cubic Si3N4, Fe_Si (6-fold site), dopant: Fe, 16.7% by DFT (PBE) → net spin moment of the cell 2 μB, largest spin moment on one atom 1.720 μB
ZrCe2S6 [P-3m1, #164], Ce_Zr (q = 0), pure-element reservoirs, 36-atom supercell by DFT (PBEsol) → formation energy -0.89 eV